[PET-MAD-S 1.6 (machine-learned potential)] Ca2Ir2AlSi (P4mm): second-order elastic constant C44 = 36.00 GPa, VRH Poisson's ratio = 0.181, longitudinal sound velocity vl (polycrystalline) = 4.192 km s⁻¹, vt (polycrystal) = 2.617 km s⁻¹, Debye temperature ΘD from the average sound velocity = 310.3 K
[PET-OMat-S (machine-learned potential)] NbMo₇ (P4/mmm): second-order elastic constant C44 = 84.72 GPa, VRH Poisson's ratio = 0.312, longitudinal sound velocity vl (polycrystalline) = 6.165 km s⁻¹, vt (polycrystal) = 3.225 km s⁻¹, Debye temperature ΘD from the average sound velocity = 425.6 K
[SevenNet-0 (machine-learned potential)] CaSc₂SnO₆ (R3): second-order elastic constant C44 = 61.55 GPa, VRH Poisson's ratio = 0.314, longitudinal sound velocity vl (polycrystalline) = 7.095 km s⁻¹, vt (polycrystal) = 3.694 km s⁻¹, Debye temperature ΘD from the average sound velocity = 526.0 K
[PET-OMat-S+D3(BJ) (machine-learned potential)] Al₃PAs₂ (P3m1): second-order elastic constant C44 = 36.22 GPa, VRH Poisson's ratio = 0.275, hardness (Vickers, empirical estimate) = 6.220 GPa, longitudinal sound velocity vl (polycrystalline) = 6.329 km s⁻¹, vt (polycrystal) = 3.528 km s⁻¹, Debye temperature ΘD from the average sound velocity = 418.1 K
[PET-OMat-S (machine-learned potential)] Au₄Ag (I4/mmm): second-order elastic constant C44 = 16.64 GPa, VRH Poisson's ratio = 0.451, longitudinal sound velocity vl (polycrystalline) = 2.894 km s⁻¹, vt (polycrystal) = 0.863 km s⁻¹, Debye temperature ΘD from the average sound velocity = 111.9 K
[PET-OMAD-S (machine-learned potential)] SrSc2TiO6 (P-3m1): second-order elastic constant C44 = 39.92 GPa, VRH Poisson's ratio = 0.373, longitudinal sound velocity vl (polycrystalline) = 7.038 km s⁻¹, vt (polycrystal) = 3.167 km s⁻¹, Debye temperature ΘD from the average sound velocity = 454.8 K
[SevenNet-l3i5 (machine-learned potential)] Sr₃Sc₂O₆ (I4/mmm): second-order elastic constant C44 = 44.60 GPa, VRH Poisson's ratio = 0.294, longitudinal sound velocity vl (polycrystalline) = 6.092 km s⁻¹, vt (polycrystal) = 3.289 km s⁻¹, Debye temperature ΘD from the average sound velocity = 438.9 K
[MACE-MPA-0 (machine-learned potential)] Pb2Si3C4Ge (I-4m2) (remark: doubtful: it relaxed to a cell whose proportions differ from the given one's by over 8%): second-order elastic constant C44 = 47.77 GPa, VRH Poisson's ratio = 0.350, longitudinal sound velocity vl (polycrystalline) = 5.360 km s⁻¹, vt (polycrystal) = 2.573 km s⁻¹, Debye temperature ΘD from the average sound velocity = 344.3 K